{"compound": "ZrCuSiAs", "space_group": "P4/nmm", "system": "(100) surface, 5.5 Å film", "method": "PET-MAD-S 1.6 (machine-learned potential)", "E_surf [J m-2]": 1.83}
{"compound": "FeB-type TiSi(100) surface", "space_group": "Pnma, no. 62", "system": "film thickness 16.3 Å", "method": "LDA", "remark": "doubtful: it includes the strain energy of another functional's geometry", "E_surf [J m-2]": 2.64}
{"compound": "MgZn3O4", "space_group": "P3m1", "system": "(11-20) surface, 8.1 Å film", "method": "PBEsol", "E_surf [J m-2]": 1.14}
{"compound": "Co", "space_group": "Fm-3m", "system": "(001) surface, 3.5 Å film", "observed": "Co (Fm-3m): mean surface energy = 2.282 J/m² (high temperature, near melting point)", "method": "r2SCAN", "remark": "doubtful: it includes the strain energy of another functional's geometry", "E_surf [J m-2]": 2.50}
{"compound": "zinc-blende InSb", "space_group": "F-43m", "system": "(110) surface, 9.2 Å film", "method": "PET-MAD-S 1.6+D3(BJ) (machine-learned potential)", "E_surf [J m-2]": 0.57}
{"compound": "GeSi2N4(010) surface", "space_group": "P21/m, no. 11", "system": "film thickness 4.5 Å", "method": "PET-MAD-S 1.6 (machine-learned potential)", "E_surf [J m-2]": 2.84}
{"compound": "ThCr2Si2-type SrCo2P2(101) surface", "system": "film thickness 10.6 Å", "method": "PBEsol", "E_surf [J m-2]": 1.31}
{"compound": "SiC", "space_group": "C2/m", "system": "(100) surface, 10.0 Å film", "observed": "SiC (hexagonal, P63mc): mean surface energy = 3 J/m²", "method": "LDA", "remark": "doubtful: it includes the strain energy of another functional's geometry", "E_surf [J m-2]": 1.48}
{"compound": "B3As2Sb(100) surface", "space_group": "Imm2, no. 44", "system": "film thickness 3.5 Å", "method": "PBE", "remark": "doubtful: it includes the strain energy of another functional's geometry", "E_surf [J m-2]": 0.99}
{"compound": "CoPd(110) surface", "space_group": "Pmmm, no. 47", "system": "film thickness 8.5 Å", "method": "PBEsol", "E_surf [J m-2]": 1.87}
{"compound": "Ni3Sn2Bi2(110) surface", "space_group": "C2/m, no. 12", "system": "film thickness 7.7 Å", "method": "PBEsol", "E_surf [J m-2]": 0.94}
{"compound": "Li2HCl", "space_group": "R-3m", "system": "(11-20) surface, 11.6 Å film", "method": "PBE", "remark": "doubtful: it includes the strain energy of another functional's geometry", "E_surf [J m-2]": 0.25}
{"compound": "ordered W0.2Mo0.8(010) surface", "space_group": "Fmmm, no. 69", "system": "film thickness 6.7 Å", "method": "PBEsol", "E_surf [J m-2]": 3.26}
{"compound": "rock-salt GaN(001) surface", "space_group": "Fm-3m, no. 225", "system": "film thickness 8.4 Å", "method": "SevenNet-0 (machine-learned potential)", "E_surf [J m-2]": 0.55}
{"compound": "tetragonal LaOCl(100) surface", "system": "film thickness 10.3 Å", "method": "SevenNet-l3i5+D3(BJ) (machine-learned potential)", "E_surf [J m-2]": 0.86}
{"compound": "B20 NiSi", "space_group": "P213", "system": "(001) surface, 8.9 Å film", "method": "PET-OMat-S (machine-learned potential)", "E_surf [J m-2]": 0.85}
{"compound": "CSi3", "space_group": "Fmm2", "system": "(100) surface, 5.1 Å film", "method": "PET-OMat-S (machine-learned potential)", "E_surf [J m-2]": 1.34}
{"compound": "NaBi", "space_group": "P4/mmm", "system": "(110) surface, 4.8 Å film", "method": "PBEsol", "remark": "doubtful", "E_surf [J m-2]": 0.30}
{"compound": "ScNbC2(11-20) surface", "space_group": "R-3m, no. 166", "system": "film thickness 4.8 Å", "method": "r2SCAN", "E_surf [J m-2]": 3.36}
{"compound": "HfZr", "space_group": "P-6m2", "system": "(11-20) surface, 11.1 Å film", "method": "PBE", "remark": "doubtful: it includes the strain energy of another functional's geometry", "E_surf [J m-2]": 1.75}
{"compound": "Ge3C(11-20) surface", "space_group": "P3m1, no. 156", "system": "film thickness 5.4 Å", "method": "PBE", "remark": "doubtful: it includes the strain energy of another functional's geometry", "E_surf [J m-2]": 0.47}
{"compound": "GeSi3C3Sn(11-20) surface", "space_group": "R3m, no. 160", "system": "film thickness 6.7 Å", "method": "r2SCAN", "remark": "doubtful: it includes the strain energy of another functional's geometry", "E_surf [J m-2]": 1.08}
{"compound": "In(0001) surface", "space_group": "P63/mmc, no. 194", "system": "film thickness 13.8 Å", "observed": "In (I4/mmm): mean surface energy = 0.63 J/m² (generally measured just below the melting point)", "method": "revPBE", "remark": "doubtful: it includes the strain energy of another functional's geometry", "E_surf [J m-2]": 0.29}
{"compound": "Nb4AlTe8(001) surface", "space_group": "F-43m, no. 216", "system": "film thickness 5.6 Å", "method": "revPBE", "remark": "doubtful: it includes the strain energy of another functional's geometry", "E_surf [J m-2]": 0.19}